Calculated properties

When LiCuInS₃ (space group No. 44) is calculated with PBE, the formation energy is -0.36 eV per atom.
We ran r2SCAN on Al₂Pb (space group No. 139) and found that its formation energy is 0.28 eV per atom.
When MoReSn₂Se₈ (space group No. 156) is calculated with rev-vdW-DF2, the formation energy is -0.17 eV per atom.
When Pd₂AuHg (space group No. 225) is calculated with PET-MAD-S 1.6 (machine-learned potential), the formation energy is -0.19 eV per atom.
We ran PBE on Ge₄SSe₃ (space group No. 123) and found that its formation energy is -0.24 eV per atom.
We ran r2SCAN on Ti₁₂Cd₂TlSn (space group No. 187) and found that its formation energy is -0.08 eV per atom.
When MgSnO₃ (space group No. 155) is calculated with r2SCAN (remark: doubtful: it includes the strain energy of another functional's geometry), the formation energy is -2.38 eV per atom.
When SnGeSb4Te8 (space group C2/m) is calculated with rVV10, the formation energy is -0.14 eV per atom.
When Ni₄CuAl₅ (space group No. 83) is calculated with TPSS, the formation energy is -0.58 eV per atom.
When Tl₂InI₃ (space group No. 65) is calculated with PET-MAD-S 1.6 (machine-learned potential), the formation energy is -0.79 eV per atom.
We ran SevenNet-l3i5 (machine-learned potential) on FeN (space group Fm-3m) (remark: not the ground state) and found that its formation energy is 0.18 eV per atom.
We ran PBEsol on CsTlTiH₆ (space group No. 156) and found that its formation energy is 0.04 eV per atom.
We ran rSCAN on PtZnAl (space group No. 216) and found that its formation energy is -0.66 eV per atom.
We ran PBEsol on Nb₂MoCN₂ (space group No. 156) and found that its formation energy is -0.93 eV per atom.
When Ga₂NSb (space group No. 160) is calculated with PBE, the formation energy is 0.20 eV per atom.
When Ga7P4Sb3 (space group Cm) is calculated with LDA (remark: doubtful: it includes the strain energy of another functional's geometry), the formation energy is -0.24 eV per atom.
When ZrWMnOs (space group No. 119) is calculated with r2SCAN (remark: doubtful: it includes the strain energy of another functional's geometry), the formation energy is -0.04 eV per atom.
We ran PBE on VWC (space group P3m1) and found that its formation energy is -0.33 eV per atom.
We ran r2SCAN on WPCl (space group P-6m2) (remark: doubtful: it includes the strain energy of another functional's geometry) and found that its formation energy is 0.04 eV per atom.
When AuAl5S8 (space group F-43m) is calculated with r2SCAN, the formation energy is -1.09 eV per atom.
When NaPt₃B (space group No. 191) is calculated with PBE, the formation energy is -0.43 eV per atom.
When Sn₂Ge₂SeTe₃ (space group No. 6) is calculated with rSCAN (remark: doubtful: it includes the strain energy of another functional's geometry), the formation energy is -0.15 eV per atom.
We ran PBEsol on Pb₃Nb₂O₈ (space group No. 5) and found that its formation energy is -2.02 eV per atom.
When BiSbTe₂ (space group No. 156) is calculated with PBE (remark: doubtful: it includes the strain energy of another functional's geometry), the formation energy is -0.15 eV per atom.
When Ga₅Al₅C₆As₂ (space group No. 156) is calculated with MACE-MPA-0 (machine-learned potential), the formation energy is 0.20 eV per atom.
When BSbGaAl₂As₅ (space group No. 160) is calculated with PET-OMat-S (machine-learned potential), the formation energy is -0.03 eV per atom.
We ran LAK on SiGe₅P₈ (space group No. 6) (remark: doubtful: it includes the strain energy of another functional's geometry) and found that its formation energy is 0.23 eV per atom.
We ran MACE-MPA-0 (machine-learned potential) on Ge₂ZrTiO₆ (space group No. 107) and found that its formation energy is -2.33 eV per atom.
When AlBP₂ (space group No. 51) is calculated with LDA, the formation energy is 0.16 eV per atom.
We ran PBEsol on Li₂TiWO₆ (space group No. 83) and found that its formation energy is -2.44 eV per atom.
When W2N (space group I41/amd) is calculated with PBEsol, the formation energy is -0.22 eV per atom. Experiment gives W2N (Fm-3m) a formation enthalpy of -71.9 kJ/mol.
When ZrPt₃Se₅Te₃ (space group No. 156) is calculated with PBE (remark: doubtful: it includes the strain energy of another functional's geometry), the formation energy is -0.56 eV per atom.